Relaxed structures from a DFT study of Ru(Me-amd)2(CO)2 adsorbed on Ru(10-15) precovered with 5.9 Si per nm²

They can include metastable forms and reference structures, such as a clean host or a free molecule. Learned potentials proposed many of the starting structures, and made any amorphous part.

A slab (Ru100Si10), relaxed in rev-vdW-DF2 with the first 50 atoms held:
110
Lattice="14.2115 0 0 -6.4626 11.9131 0 0 0 25" pbc="T T F"
Ru 7.378 0.919 6
Ru 6.086 3.301 6
Ru 4.793 5.684 6
Ru 3.501 8.067 6
Ru 2.208 10.449 6
Ru 0.273 0.148 6.134
Ru -1.02 2.53 6.134
Ru -2.312 4.913 6.134
Ru -3.605 7.296 6.134
Ru -4.897 9.678 6.134
Ru 4.793 1.058 6.803
Ru 3.501 3.441 6.803
Ru 2.208 5.824 6.803
Ru 0.916 8.206 6.803
Ru -0.377 10.589 6.803
Ru 11.899 0.287 6.937
Ru 10.607 2.67 6.937
Ru 9.314 5.053 6.937
Ru 8.022 7.435 6.937
Ru 6.729 9.818 6.937
Ru 2.208 1.198 7.607
Ru 0.916 3.581 7.607
Ru -0.377 5.963 7.607
Ru -1.669 8.346 7.607
Ru -2.962 10.729 7.607
Ru 9.314 0.427 7.741
Ru 8.022 2.81 7.741
Ru 6.729 5.192 7.741
Ru 5.437 7.575 7.741
Ru 4.144 9.957 7.741
Ru -0.377 1.338 8.411
Ru -1.669 3.72 8.411
Ru -2.962 6.103 8.411
Ru -4.254 8.485 8.411
Ru -5.547 10.868 8.411
Ru 6.729 0.567 8.544
Ru 5.437 2.949 8.544
Ru 4.144 5.332 8.544
Ru 2.852 7.714 8.544
Ru 1.559 10.097 8.544
Ru 11.25 1.477 9.214
Ru 9.957 3.86 9.214
Ru 8.665 6.242 9.214
Ru 7.372 8.625 9.214
Ru 6.08 11.008 9.214
Ru 4.144 0.706 9.348
Ru 2.852 3.089 9.348
Ru 1.559 5.471 9.348
Ru 0.267 7.854 9.348
Ru -1.026 10.237 9.348
Ru 8.631 1.599 10.007
Ru 7.339 3.982 10.007
Ru 6.046 6.364 10.007
Ru 4.754 8.747 10.007
Ru 3.461 11.13 10.007
Ru 1.561 0.846 10.182
Ru 0.269 3.229 10.182
Ru -1.024 5.612 10.182
Ru -2.316 7.994 10.182
Ru -3.609 10.377 10.182
Ru 6.08 1.756 10.851
Ru 4.787 4.139 10.851
Ru 3.495 6.521 10.851
Ru 2.202 8.904 10.851
Ru 0.91 11.287 10.852
Ru 13.174 0.979 10.967
Ru 11.881 3.361 10.967
Ru 10.589 5.744 10.967
Ru 9.296 8.127 10.967
Ru 8.004 10.509 10.967
Ru 10.579 1.113 11.649
Ru 3.512 1.907 11.566
Ru 9.286 3.496 11.649
Ru 2.219 4.29 11.566
Ru 7.994 5.878 11.649
Ru 0.927 6.673 11.566
Ru 6.701 8.261 11.649
Ru -0.366 9.055 11.566
Ru 5.409 10.644 11.649
Ru -1.658 11.438 11.566
Ru 0.859 2.006 12.52
Ru -0.434 4.389 12.52
Ru -1.726 6.771 12.52
Ru -3.019 9.154 12.52
Ru -4.311 11.537 12.52
Ru 8.008 1.261 12.617
Ru 6.715 3.643 12.617
Ru 5.422 6.026 12.617
Ru 4.13 8.409 12.617
Ru 2.837 10.791 12.617
Ru 12.476 2.141 13.195
Ru 11.184 4.524 13.195
Ru 9.891 6.906 13.195
Ru 8.598 9.289 13.195
Ru 7.306 11.671 13.195
Ru 5.45 1.416 13.354
Ru 4.157 3.799 13.354
Ru 2.865 6.181 13.354
Ru 1.572 8.564 13.354
Ru 0.28 10.947 13.354
Si 10.005 2.342 13.737
Si 8.713 4.725 13.738
Si 7.42 7.108 13.738
Si 6.127 9.49 13.737
Si 4.835 11.873 13.738
Si 2.96 1.605 13.876
Si 1.667 3.988 13.876
Si 0.375 6.371 13.876
Si -0.918 8.752 13.876
Si -2.211 11.136 13.876

A slab (Ru100Si10), relaxed in rev-vdW-DF2 with the first 50 atoms held:
110
Lattice="14.2115 0 0 -6.4626 11.9131 0 0 0 25" pbc="T T F"
Ru 7.378 0.919 6
Ru 6.086 3.301 6
Ru 4.793 5.684 6
Ru 3.501 8.067 6
Ru 2.208 10.449 6
Ru 0.273 0.148 6.134
Ru -1.02 2.53 6.134
Ru -2.312 4.913 6.134
Ru -3.605 7.296 6.134
Ru -4.897 9.678 6.134
Ru 4.793 1.058 6.803
Ru 3.501 3.441 6.803
Ru 2.208 5.824 6.803
Ru 0.916 8.206 6.803
Ru -0.377 10.589 6.803
Ru 11.899 0.287 6.937
Ru 10.607 2.67 6.937
Ru 9.314 5.053 6.937
Ru 8.022 7.435 6.937
Ru 6.729 9.818 6.937
Ru 2.208 1.198 7.607
Ru 0.916 3.581 7.607
Ru -0.377 5.963 7.607
Ru -1.669 8.346 7.607
Ru -2.962 10.729 7.607
Ru 9.314 0.427 7.741
Ru 8.022 2.81 7.741
Ru 6.729 5.192 7.741
Ru 5.437 7.575 7.741
Ru 4.144 9.957 7.741
Ru -0.377 1.338 8.411
Ru -1.669 3.72 8.411
Ru -2.962 6.103 8.411
Ru -4.254 8.485 8.411
Ru -5.547 10.868 8.411
Ru 6.729 0.567 8.544
Ru 5.437 2.949 8.544
Ru 4.144 5.332 8.544
Ru 2.852 7.714 8.544
Ru 1.559 10.097 8.544
Ru 11.25 1.477 9.214
Ru 9.957 3.86 9.214
Ru 8.665 6.242 9.214
Ru 7.372 8.625 9.214
Ru 6.08 11.008 9.214
Ru 4.144 0.706 9.348
Ru 2.852 3.089 9.348
Ru 1.559 5.471 9.348
Ru 0.267 7.854 9.348
Ru -1.026 10.237 9.348
Ru 8.628 1.598 9.999
Ru 7.339 3.983 9.997
Ru 6.048 6.362 10.006
Ru 4.75 8.745 10.012
Ru 3.466 11.134 10
Ru 1.562 0.848 10.179
Ru 0.27 3.227 10.179
Ru -1.029 5.607 10.162
Ru -2.309 7.999 10.169
Ru -3.613 10.376 10.165
Ru 4.769 4.132 10.844
Ru 3.495 6.523 10.847
Ru 2.202 8.91 10.834
Ru 0.904 11.272 10.829
Ru 6.075 1.755 10.852
Ru 13.18 0.978 10.97
Ru 11.883 3.361 10.975
Ru 10.593 5.74 10.979
Ru 9.293 8.136 10.979
Ru 8.004 10.508 10.972
Ru 3.511 1.909 11.569
Ru 2.216 4.286 11.572
Ru 0.918 6.672 11.568
Ru 6.706 8.259 11.646
Ru -0.415 9.032 11.645
Ru 5.412 10.645 11.65
Ru -1.655 11.433 11.569
Ru 10.577 1.12 11.662
Ru 9.286 3.5 11.656
Ru 7.996 5.872 11.659
Ru -1.735 6.793 12.449
Ru 0.858 2.008 12.522
Ru -0.434 4.4 12.505
Ru -3.009 9.133 12.451
Ru -4.303 11.536 12.506
Ru 8.048 1.231 12.588
Ru 6.724 3.691 12.585
Ru 5.408 6.019 12.618
Ru 4.103 8.406 12.628
Ru 2.843 10.793 12.593
Ru 12.479 2.141 13.206
Ru 11.193 4.529 13.206
Ru 9.913 6.92 13.19
Ru 8.593 9.289 13.204
Ru 7.311 11.674 13.195
Ru 2.861 6.186 13.335
Ru 1.564 8.571 13.299
Ru 0.285 10.906 13.305
Ru 5.458 1.413 13.426
Ru 4.131 3.814 13.358
Si 7.42 7.108 13.739
Si 6.129 9.487 13.73
Si 4.843 11.867 13.742
Si 10.022 2.37 13.764
Si 8.74 4.736 13.767
Si 2.99 1.55 13.871
Si 1.641 4.018 13.88
Si 0.313 6.452 13.873
Si -2.18 11.053 13.863
Si 7.389 2.467 14.588

A slab (C10H18N4O2Ru101Si10), relaxed in rev-vdW-DF2 with the first 50 atoms held:
145
Lattice="14.2115 0 0 -6.4626 11.9131 0 0 0 27.5" pbc="T T F"
Ru 7.378 0.919 6
Ru 6.086 3.301 6
Ru 4.793 5.684 6
Ru 3.501 8.067 6
Ru 2.208 10.449 6
Ru 0.273 0.148 6.134
Ru -1.02 2.53 6.134
Ru -2.312 4.913 6.134
Ru -3.605 7.296 6.134
Ru -4.897 9.678 6.134
Ru 4.793 1.058 6.803
Ru 3.501 3.441 6.803
Ru 2.208 5.824 6.803
Ru 0.916 8.206 6.803
Ru -0.377 10.589 6.803
Ru 11.899 0.287 6.937
Ru 10.607 2.67 6.937
Ru 9.314 5.053 6.937
Ru 8.022 7.435 6.937
Ru 6.729 9.818 6.937
Ru 2.208 1.198 7.607
Ru 0.916 3.581 7.607
Ru -0.377 5.963 7.607
Ru -1.669 8.346 7.607
Ru -2.962 10.729 7.607
Ru 9.314 0.427 7.741
Ru 8.022 2.81 7.741
Ru 6.729 5.192 7.741
Ru 5.437 7.575 7.741
Ru 4.144 9.957 7.741
Ru -0.377 1.338 8.41
Ru -1.669 3.72 8.41
Ru -2.962 6.103 8.41
Ru -4.254 8.485 8.41
Ru -5.547 10.868 8.41
Ru 6.729 0.567 8.544
Ru 5.437 2.949 8.544
Ru 4.144 5.332 8.544
Ru 2.852 7.714 8.544
Ru 1.559 10.097 8.544
Ru 11.25 1.477 9.214
Ru 9.957 3.86 9.214
Ru 8.665 6.242 9.214
Ru 7.372 8.625 9.214
Ru 6.08 11.008 9.214
Ru 4.144 0.706 9.348
Ru 2.852 3.089 9.348
Ru 1.559 5.471 9.348
Ru 0.267 7.854 9.348
Ru -1.026 10.237 9.348
Ru 8.627 1.599 10.007
Ru 7.34 3.984 10.003
Ru 6.047 6.37 10.01
Ru 4.747 8.744 9.991
Ru 3.456 11.123 10.007
Ru 1.556 0.853 10.165
Ru 0.261 3.228 10.171
Ru -1.029 5.607 10.162
Ru -2.312 7.991 10.159
Ru -3.614 10.381 10.16
Ru 6.086 1.756 10.842
Ru 4.78 4.138 10.843
Ru 3.495 6.523 10.849
Ru 2.201 8.895 10.857
Ru 0.908 11.284 10.861
Ru 13.171 0.979 10.962
Ru 11.878 3.363 10.96
Ru 10.587 5.746 10.967
Ru 9.297 8.127 10.966
Ru 7.995 10.503 10.963
Ru 0.923 6.675 11.54
Ru 10.571 1.11 11.647
Ru 3.511 1.905 11.569
Ru 2.205 4.272 11.56
Ru 7.997 5.881 11.647
Ru -0.363 9.057 11.589
Ru -1.663 11.423 11.583
Ru 9.284 3.491 11.652
Ru 6.701 8.259 11.654
Ru 5.397 10.637 11.65
Ru 0.852 2.013 12.5
Ru -0.44 4.379 12.506
Ru -1.736 6.767 12.519
Ru -2.994 9.172 12.471
Ru -4.341 11.547 12.497
Ru 8.009 1.274 12.584
Ru 6.715 3.659 12.608
Ru 5.461 6.015 12.603
Ru 2.853 10.805 12.593
Ru 4.165 8.432 12.751
Ru 12.474 2.146 13.187
Ru 11.182 4.521 13.193
Ru 9.898 6.912 13.193
Ru 8.616 9.29 13.202
Ru 7.309 11.688 13.196
Ru 5.425 1.437 13.308
Ru 4.163 3.799 13.337
Ru 2.864 6.178 13.37
Ru 1.523 8.52 13.447
Ru 0.32 10.925 13.478
Si 10.004 2.342 13.744
Si 8.724 4.735 13.739
Si 7.45 7.108 13.745
Si 6.194 9.539 13.717
Si 4.846 11.889 13.726
Si 0.345 6.353 13.815
Si 2.94 1.61 13.871
Si 1.657 3.994 13.882
Si -0.999 8.668 13.907
Si -2.403 11.139 13.889
C 3.861 7.524 14.565
H 5.797 1.454 15.545
N -0.24 11.272 15.462
N -1.286 9.206 15.637
C -1.621 10.682 15.639
O 4.157 7.611 15.713
H 7.503 0.972 15.83
Ru 0.847 9.627 15.889
C 6.462 0.685 16.021
C 2.562 10.264 16.089
H 2.21 6.225 16.275
H -3.134 8.341 16.252
H -1.704 7.288 16.353
O 3.6 10.7 16.385
C -2.061 8.316 16.51
H 0.496 5.918 16.64
H 3.911 0.306 16.824
H -3.364 10.652 16.892
C -2.376 11.134 16.869
C 1.408 6.444 16.99
H 6.253 0.717 17.102
N 1.201 7.868 17.087
H -1.92 8.581 17.567
H -1.839 10.892 17.799
H 1.696 6.009 17.96
N 0.608 9.758 18.006
C 0.967 8.484 18.23
H 1.781 11.402 18.637
C 0.878 10.836 18.93
H 0.038 11.547 18.966
H 0.455 6.919 19.611
C 1.05 7.843 19.587
H 2.089 7.575 19.835
H 1.041 10.467 19.955
H 0.667 8.51 20.366

A slab (C10H18N4O2Ru101Si10), relaxed in rev-vdW-DF2 with the first 50 atoms held:
145
Lattice="14.2115 0 0 -6.4626 11.9131 0 0 0 27.5" pbc="T T F"
Ru 7.378 0.919 6
Ru 6.086 3.301 6
Ru 4.793 5.684 6
Ru 3.501 8.067 6
Ru 2.208 10.449 6
Ru 0.273 0.148 6.134
Ru -1.02 2.53 6.134
Ru -2.312 4.913 6.134
Ru -3.605 7.296 6.134
Ru -4.897 9.678 6.134
Ru 4.793 1.058 6.803
Ru 3.501 3.441 6.803
Ru 2.208 5.824 6.803
Ru 0.916 8.206 6.803
Ru -0.377 10.589 6.803
Ru 11.899 0.287 6.937
Ru 10.607 2.67 6.937
Ru 9.314 5.053 6.937
Ru 8.022 7.435 6.937
Ru 6.729 9.818 6.937
Ru 2.208 1.198 7.607
Ru 0.916 3.581 7.607
Ru -0.377 5.963 7.607
Ru -1.669 8.346 7.607
Ru -2.962 10.729 7.607
Ru 9.314 0.427 7.741
Ru 8.022 2.81 7.741
Ru 6.729 5.192 7.741
Ru 5.437 7.575 7.741
Ru 4.144 9.957 7.741
Ru -0.377 1.338 8.41
Ru -1.669 3.72 8.41
Ru -2.962 6.103 8.41
Ru -4.254 8.485 8.41
Ru -5.547 10.868 8.41
Ru 6.729 0.567 8.544
Ru 5.437 2.949 8.544
Ru 4.144 5.332 8.544
Ru 2.852 7.714 8.544
Ru 1.559 10.097 8.544
Ru 11.25 1.477 9.214
Ru 9.957 3.86 9.214
Ru 8.665 6.242 9.214
Ru 7.372 8.625 9.214
Ru 6.08 11.008 9.214
Ru 4.144 0.706 9.348
Ru 2.852 3.089 9.348
Ru 1.559 5.471 9.348
Ru 0.267 7.854 9.348
Ru -1.026 10.237 9.348
Ru 8.635 1.6 10.005
Ru 7.344 3.982 10.005
Ru 6.048 6.362 10.006
Ru 4.752 8.747 10.015
Ru 3.457 11.124 10.017
Ru 1.562 0.85 10.176
Ru 0.266 3.225 10.166
Ru -1.02 5.613 10.179
Ru -2.329 7.998 10.155
Ru -3.61 10.382 10.177
Ru 6.084 1.756 10.848
Ru 4.789 4.133 10.841
Ru 3.493 6.523 10.842
Ru 2.188 8.9 10.874
Ru 0.913 11.28 10.855
Ru 13.174 0.983 10.965
Ru 11.882 3.367 10.972
Ru 10.588 5.744 10.966
Ru 9.294 8.123 10.958
Ru 8.003 10.513 10.961
Ru -0.364 9.065 11.534
Ru 3.513 1.907 11.57
Ru 2.225 4.287 11.564
Ru 7.998 5.88 11.647
Ru 0.912 6.661 11.598
Ru -1.654 11.435 11.573
Ru 10.579 1.106 11.652
Ru 9.29 3.496 11.651
Ru 6.696 8.263 11.652
Ru 5.411 10.644 11.653
Ru 0.857 2.011 12.51
Ru -0.435 4.396 12.524
Ru -1.727 6.786 12.501
Ru -3.046 9.166 12.498
Ru -4.314 11.544 12.513
Ru 8.013 1.261 12.615
Ru 6.718 3.641 12.613
Ru 5.438 6.021 12.586
Ru 4.168 8.428 12.551
Ru 2.845 10.81 12.616
Ru 12.478 2.144 13.196
Ru 11.183 4.529 13.2
Ru 9.878 6.909 13.192
Ru 8.605 9.296 13.186
Ru 7.311 11.678 13.191
Ru 5.461 1.407 13.348
Ru 4.181 3.773 13.336
Ru 0.295 10.961 13.339
Ru 2.9 6.122 13.362
Ru 1.525 8.471 13.601
Si 10.016 2.348 13.741
Si 8.715 4.727 13.739
Si 7.42 7.115 13.743
Si 6.148 9.503 13.746
Si 1.665 4 13.843
Si -0.984 8.803 13.789
Si 4.842 11.876 13.751
Si 2.95 1.618 13.883
Si -2.225 11.147 13.879
Si 0.188 6.351 13.966
C 2.68 7.778 15.024
O 3.732 7.172 15.237
H -2.056 7.242 15.834
H -2.069 5.469 15.915
N -0.127 6.389 15.877
H -0.461 3.678 15.991
C -1.552 6.375 16.279
C 0.619 9.727 16.325
O 0.273 10.835 16.425
Ru 1.285 8.008 16.515
C 0.666 5.412 16.562
H 3.6 4.955 16.731
C 0.145 4.039 16.837
H 4.611 9.155 16.752
H 3.577 10.597 16.811
N 1.779 5.946 16.926
H 0.96 3.326 17.014
H -1.625 6.437 17.375
C 3.891 9.704 17.379
C 2.896 5.26 17.526
H -0.505 4.055 17.73
N 2.753 8.873 17.678
H 2.594 4.372 18.101
H 3.427 5.962 18.184
H 4.407 10.035 18.293
N 0.988 8.037 18.622
C 2.184 8.596 18.843
H -0.842 7.45 19.443
H 0.426 6.202 19.531
C 0.237 7.293 19.596
H 3.715 9.403 20.127
C 2.779 8.838 20.198
H 0.475 7.607 20.626
H 2.995 7.884 20.703
H 2.08 9.401 20.834

A slab (C10H18N4O2Ru101Si10), relaxed in rev-vdW-DF2 with the first 50 atoms held:
145
Lattice="14.2115 0 0 -6.4626 11.9131 0 0 0 27.5" pbc="T T F"
Ru 7.378 0.919 6
Ru 6.086 3.301 6
Ru 4.793 5.684 6
Ru 3.501 8.067 6
Ru 2.208 10.449 6
Ru 0.273 0.148 6.134
Ru -1.02 2.53 6.134
Ru -2.312 4.913 6.134
Ru -3.605 7.296 6.134
Ru -4.897 9.678 6.134
Ru 4.793 1.058 6.803
Ru 3.501 3.441 6.803
Ru 2.208 5.824 6.803
Ru 0.916 8.206 6.803
Ru -0.377 10.589 6.803
Ru 11.899 0.287 6.937
Ru 10.607 2.67 6.937
Ru 9.314 5.053 6.937
Ru 8.022 7.435 6.937
Ru 6.729 9.818 6.937
Ru 2.208 1.198 7.607
Ru 0.916 3.581 7.607
Ru -0.377 5.963 7.607
Ru -1.669 8.346 7.607
Ru -2.962 10.729 7.607
Ru 9.314 0.427 7.741
Ru 8.022 2.81 7.741
Ru 6.729 5.192 7.741
Ru 5.437 7.575 7.741
Ru 4.144 9.957 7.741
Ru -0.377 1.338 8.41
Ru -1.669 3.72 8.41
Ru -2.962 6.103 8.41
Ru -4.254 8.485 8.41
Ru -5.547 10.868 8.41
Ru 6.729 0.567 8.544
Ru 5.437 2.949 8.544
Ru 4.144 5.332 8.544
Ru 2.852 7.714 8.544
Ru 1.559 10.097 8.544
Ru 11.25 1.477 9.214
Ru 9.957 3.86 9.214
Ru 8.665 6.242 9.214
Ru 7.372 8.625 9.214
Ru 6.08 11.008 9.214
Ru 4.144 0.706 9.348
Ru 2.852 3.089 9.348
Ru 1.559 5.471 9.348
Ru 0.267 7.854 9.348
Ru -1.026 10.237 9.348
Ru 8.629 1.598 10.014
Ru 7.34 3.986 10.007
Ru 6.054 6.367 10.001
Ru 4.752 8.748 10.011
Ru 3.455 11.125 10.02
Ru 1.561 0.848 10.173
Ru 0.27 3.229 10.175
Ru -1.032 5.606 10.161
Ru -2.321 7.991 10.174
Ru -3.613 10.381 10.167
Ru 6.083 1.762 10.847
Ru 4.788 4.141 10.842
Ru 3.495 6.522 10.837
Ru 2.192 8.905 10.884
Ru 0.902 11.277 10.863
Ru 13.175 0.978 10.96
Ru 11.874 3.362 10.961
Ru 10.592 5.753 10.966
Ru 9.296 8.123 10.965
Ru 8.001 10.506 10.961
Ru 0.943 6.676 11.54
Ru 3.512 1.914 11.58
Ru 9.289 3.498 11.648
Ru 2.22 4.289 11.572
Ru 6.7 8.264 11.649
Ru -0.377 9.031 11.571
Ru -1.65 11.449 11.559
Ru 10.579 1.109 11.653
Ru 8.002 5.882 11.65
Ru 5.404 10.645 11.651
Ru 0.859 2.01 12.51
Ru -0.44 4.35 12.494
Ru -1.708 6.79 12.546
Ru -3.03 9.153 12.518
Ru -4.34 11.547 12.5
Ru 8.041 1.285 12.56
Ru 6.724 3.662 12.595
Ru 5.432 6.029 12.609
Ru 4.148 8.402 12.598
Ru 2.854 10.794 12.594
Ru 12.476 2.139 13.191
Ru 11.188 4.53 13.192
Ru 9.895 6.906 13.201
Ru 8.592 9.288 13.193
Ru 7.306 11.676 13.188
Ru 4.157 3.827 13.339
Ru 2.902 6.169 13.316
Ru 5.434 1.473 13.37
Ru 1.558 8.522 13.492
Ru 0.225 10.971 13.518
Si 10.023 2.365 13.733
Si 8.717 4.726 13.745
Si 7.428 7.111 13.74
Si 6.134 9.497 13.741
Si 4.831 11.865 13.747
Si 0.367 6.286 13.763
Si -2.311 11.129 13.807
Si 2.946 1.612 13.881
Si 1.671 3.993 13.889
Si -1.038 8.797 13.895
C 6.714 0.184 15.1
O 6.484 1.355 15.389
C 0.754 7.949 15.636
N 1.724 8.964 15.573
N -0.586 8.607 15.683
H 3.522 7.832 15.776
H 3.676 9.596 15.916
H 9.726 0.453 16.119
H -1.9 6.997 16.17
C 3.04 8.741 16.176
Ru 0.359 10.459 16.34
H 1.94 6.295 16.354
H 0.196 6.035 16.536
C -1.629 8.002 16.534
H -2.523 8.638 16.461
C 0.99 6.792 16.584
H 8.599 1.615 16.846
C 9.168 0.692 17.041
C -1.112 11.279 17.108
H 2.945 8.663 17.273
N 1.813 11.524 17.37
H 1.044 7.187 17.614
H -1.312 7.951 17.582
O -2.053 11.708 17.637
H 9.894 0.888 17.844
N 0.898 9.79 18.32
C 1.761 10.812 18.48
H -0.021 8.151 19.275
C 0.192 9.217 19.446
H 3.425 11.683 19.533
H -0.774 9.723 19.633
C 2.532 11.083 19.737
H 2.849 10.143 20.208
H 0.786 9.285 20.371
H 1.914 11.635 20.463

A slab (C10H18N4O2Ru101Si10), relaxed in rev-vdW-DF2 with the first 50 atoms held:
145
Lattice="14.2115 0 0 -6.4626 11.9131 0 0 0 27.5" pbc="T T F"
Ru 7.378 0.919 6
Ru 6.086 3.301 6
Ru 4.793 5.684 6
Ru 3.501 8.067 6
Ru 2.208 10.449 6
Ru 0.273 0.148 6.134
Ru -1.02 2.53 6.134
Ru -2.312 4.913 6.134
Ru -3.605 7.296 6.134
Ru -4.897 9.678 6.134
Ru 4.793 1.058 6.803
Ru 3.501 3.441 6.803
Ru 2.208 5.824 6.803
Ru 0.916 8.206 6.803
Ru -0.377 10.589 6.803
Ru 11.899 0.287 6.937
Ru 10.607 2.67 6.937
Ru 9.314 5.053 6.937
Ru 8.022 7.435 6.937
Ru 6.729 9.818 6.937
Ru 2.208 1.198 7.607
Ru 0.916 3.581 7.607
Ru -0.377 5.963 7.607
Ru -1.669 8.346 7.607
Ru -2.962 10.729 7.607
Ru 9.314 0.427 7.741
Ru 8.022 2.81 7.741
Ru 6.729 5.192 7.741
Ru 5.437 7.575 7.741
Ru 4.144 9.957 7.741
Ru -0.377 1.338 8.41
Ru -1.669 3.72 8.41
Ru -2.962 6.103 8.41
Ru -4.254 8.485 8.41
Ru -5.547 10.868 8.41
Ru 6.729 0.567 8.544
Ru 5.437 2.949 8.544
Ru 4.144 5.332 8.544
Ru 2.852 7.714 8.544
Ru 1.559 10.097 8.544
Ru 11.25 1.477 9.214
Ru 9.957 3.86 9.214
Ru 8.665 6.242 9.214
Ru 7.372 8.625 9.214
Ru 6.08 11.008 9.214
Ru 4.144 0.706 9.348
Ru 2.852 3.089 9.348
Ru 1.559 5.471 9.348
Ru 0.267 7.854 9.348
Ru -1.026 10.237 9.348
Ru 8.627 1.594 10.016
Ru 7.342 3.983 10.005
Ru 6.052 6.365 10.005
Ru 4.755 8.744 10.008
Ru 3.459 11.129 10.017
Ru 1.559 0.85 10.177
Ru 0.27 3.232 10.178
Ru -1.026 5.607 10.164
Ru -2.312 7.995 10.18
Ru -3.621 10.38 10.154
Ru 6.083 1.752 10.85
Ru 4.789 4.137 10.845
Ru 3.496 6.516 10.841
Ru 2.2 8.903 10.842
Ru 0.897 11.281 10.886
Ru 13.174 0.981 10.962
Ru 11.882 3.365 10.965
Ru 10.589 5.748 10.971
Ru 9.299 8.13 10.967
Ru 8.004 10.507 10.96
Ru -1.662 11.446 11.536
Ru 3.514 1.906 11.569
Ru 2.22 4.29 11.571
Ru 0.93 6.668 11.563
Ru 6.706 8.263 11.647
Ru -0.384 9.046 11.599
Ru 10.581 1.113 11.652
Ru 9.287 3.491 11.651
Ru 7.997 5.879 11.651
Ru 5.409 10.646 11.65
Ru 0.855 2.013 12.512
Ru -0.436 4.39 12.508
Ru -1.727 6.774 12.518
Ru -3.014 9.176 12.5
Ru -4.326 11.544 12.503
Ru 8.014 1.274 12.614
Ru 6.723 3.65 12.606
Ru 5.426 6.023 12.613
Ru 4.147 8.403 12.587
Ru 2.878 10.808 12.558
Ru 12.479 2.146 13.192
Ru 11.185 4.524 13.196
Ru 9.892 6.911 13.198
Ru 8.588 9.293 13.191
Ru 7.315 11.678 13.187
Ru 5.464 1.429 13.334
Ru 4.161 3.797 13.343
Ru 2.888 6.156 13.334
Ru 1.593 8.515 13.363
Ru 0.27 10.885 13.564
Si 10.009 2.343 13.75
Si 8.723 4.73 13.741
Si 7.423 7.111 13.739
Si 6.129 9.498 13.743
Si 4.856 11.882 13.748
Si 0.372 6.378 13.843
Si -2.238 11.192 13.822
Si 2.94 1.609 13.872
Si 1.657 3.999 13.887
Si -1.088 8.719 13.959
C 1.293 10.113 15.088
O 2.351 9.473 15.206
H 6.151 1.731 15.395
H -3.358 7.67 15.699
H -3.441 9.445 15.743
N -1.471 8.693 15.827
H -1.652 6.002 16.079
C -2.91 8.575 16.153
C 5.689 1.688 16.41
H 4.845 2.396 16.433
C -0.652 7.826 16.6
Ru -0.067 10.446 16.58
N 5.295 0.331 16.692
C -1.077 6.428 16.916
N 0.394 8.459 17.019
H 6.483 2.052 17.093
H -0.218 5.777 17.12
H 2.438 8.201 17.226
H -3.047 8.553 17.243
C 1.311 11.32 17.386
H 1.477 6.781 17.743
C 1.514 7.879 17.726
H -1.727 6.421 17.808
C -1.801 11.909 17.824
O 2.213 11.835 17.913
H 3.35 1.688 17.99
N -1.542 10.643 18.129
C 3.826 0.937 18.635
H 1.529 8.259 18.759
H 3.044 0.397 19.185
H -1.678 8.932 19.305
C -1.961 9.994 19.344
H 4.45 1.471 19.371
H -3.056 10.037 19.484
H -1.487 10.427 20.245
